Computed values

orthorhombic Ti2NbSi6(001) slab [#21], 13.1 Å film by BEEF-vdW (remark: doubtful: it includes the strain energy of another functional's geometry) => surface energy 2.12 J/m2